DFT results

When CaCu2Ga [P63/mmc] is calculated with r2SCAN, the atomic volume is 18.8 A^3/atom.

When Ca4Cu2Ga3 [C2/m] is calculated with r2SCAN, the Cu-site V_zz is 3.04 ×10²¹ V/m², the η_Q(Cu) is 0.97, the size of the Cu NMR quadrupolar coupling C_Q is 16.2 MHz and the highest Cu NQR frequency is 9.27 MHz.

When Cs2NaPuBr5 [Cmc21] is calculated with r2SCAN+U, the opposite-spin valence band edge below the VBM is 3.88 eV and the spin splitting between the conduction band edges is 0.40 eV.

We ran r2SCAN+rVV10 on CsTl3Br4 [Cmmm] and found that its hull distance is 49 meV atom⁻¹, its cohesive energy (E_coh) is 2.90 eV atom⁻¹, its mass per unit volume is 5.74 g cm⁻³ and its formation energy with SOC is -1.116 eV atom⁻¹.

When MoSi2-type Au2Al [I4/mmm] is calculated with r2SCAN, the atomic volume is 16.4 A^3/atom.

We ran r2SCAN on NbPt6Cu [P4/mmm] and found that its atomic volume is 15.0 A^3/atom.

When Zn2AuInS4 [I-42m] is calculated with r2SCAN, the ΔE(VB1–VB2) is 0.00 eV.

When Ba2Sr4Sb3O2 [I4/mmm] is calculated with r2SCAN+rVV10, the spectral reflectance R(λ) at 450 nm is 29 %, the spectral reflectance R(λ) at 550 nm is 20 %, the spectral reflectance R(λ) at 633 nm is 17 % and the spectral reflectance R(λ) at 650 nm is 16 %.

We ran r2SCAN+U on AcScPuO6 [P-31c] and found that its hull distance is 65 meV atom⁻¹ and its mass per unit volume is 7.21 g cm⁻³.

We ran r2SCAN+rVV10 on SrRhPdBi2 [P21/m] and found that its absorption cross section per particle volume (C_abs/V) for a small sphere immersed in water, 400 to 700 nm is 27 μm²/μm³ and its absorption cross section per particle volume (C_abs/V) for a small sphere immersed in water, 700 to 1350 nm is 6.8 μm²/μm³.

We ran r2SCAN on Cs3NaHg2F8 [P-3m1] and found that its electron effective mass is 0.76 m_e.

We ran r2SCAN on Rh2PtZn4 [I4/mmm] and found that its rhodium 4d density of states at the Fermi energy per eV per rhodium atom is 0.23, its platinum 5d density of states at the Fermi energy per eV per platinum atom is 0.10 and its zinc 3d density of states at the Fermi energy per eV per zinc atom is 0.008.

We ran r2SCAN on Nb2PtS5 [C2/m] and found that its imaginary part of the interband dielectric function at 3 eV is 9.8 and its imaginary part of the interband dielectric function at 5 eV is 10.

When C20H20S4Sn [I-4] is calculated with r2SCAN+rVV10, the per-atom electron population of the occupied H(1s) states is 0.7, the occupied H 1s band centre relative to the VBM is -5.46 eV, the per-atom electron population of the occupied S(3p) states is 3.9 and the occupied S 3p band centre relative to the VBM is -3.27 eV.

When C15H14Cl2CuN6O2 [P-1] is calculated with r2SCAN+rVV10, the electron density-of-states effective mass is 12 m_e, the effective density of states for electrons at T = 300 K is 9.9e+20 cm⁻³, the gap to the next-higher conduction band in the same spin channel is 0.17 eV, the spin splitting between the conduction band edges is 1.53 eV, the density of states effective mass of holes is 15 m_e and the valence band effective density of states N_v at 300 K is 1.4e+21 cm⁻³.

We ran r2SCAN on Mg3Al [Pm-3m] and found that its Drude plasma energy ħΩ_p is 7.70 eV, its root-mean-square Fermi velocity is 11.1 ×10⁵ m/s and its ρ·λ is 9.52 ×10⁻¹⁶ Ω m².